Simulation summary

We ran PBE+D3(BJ) on a freestanding sheet of ordered SnS0.5Se1.5 (space group #6) (3 monolayers) (remark: doubtful) and found that its electron affinity is 5.41 eV.

We ran PBE+rVV10L on a freestanding sheet of As2Se3 (space group #12) (3 monolayers) and found that its electron affinity is 4.49 eV.

When a tetragonal NbLaO4(001) slab (11.7 Å slab) is calculated with DFT (r2SCAN), the electron affinity is 2.78 eV.

When a Ge3Si2C(11-20) slab (space group #156) (7.4 Å slab) is calculated with PBE+D3(BJ), the electron affinity is 4.53 eV.

When a sheet of CrSBr (space group Pmmn) (2 layers) is calculated with rev-vdW-DF2, the electron affinity is 5.55 eV.

When an ordered GaP0.2As0.8(11-20) slab (space group #160) (4.0 Å slab) is calculated with DFT (LDA), the electron affinity is 3.83 eV.

When a corundum-type Lu2S3(0001) slab (12.0 Å slab) is calculated with HSE06@PBE, the electron affinity is 4.46 eV.

We ran hybrid DFT (HSE06) on a 4H-SiC(10-10) slab (space group #186) (8.0 Å slab, dangling bonds saturated with H) and found that its electron affinity is 1.89 eV.

We ran PW91 on a HfGeO4(100) slab (space group #65) (9.9 Å slab) and found that its electron affinity is 7.20 eV.

We ran DFT (r2SCAN) on a VLi2O2F(110) slab (space group #12) (7.9 Å slab) and found that its electron affinity is 2.56 eV.

We ran DFT (r2SCAN) on a CoAgO2(11-20) slab (space group #166) (5.7 Å slab) and found that its electron affinity is 4.28 eV.

When a Mg3H2Cl4(100) slab (space group #139) (14.6 Å slab) is calculated with HSE06@PBE, the electron affinity is 3.05 eV.

When an AlGa2N3(010) slab (space group #44) (19.1 Å slab) is calculated with DFT (r2SCAN), the electron affinity is 3.61 eV.

When an ordered Ga0.5Al0.5N(11-20) slab (space group #156) (6.3 Å slab) is calculated with DFT-PBEsol, the electron affinity is 3.72 eV.

We ran PBEsol+U on a TiSiO4(100) slab (space group #65) (9.4 Å slab) and found that its electron affinity is 6.43 eV.

When a freestanding sheet of Ge2PBr (space group #31) (1-layer slab) is calculated with rev-vdW-DF2, the electron affinity is 4.49 eV.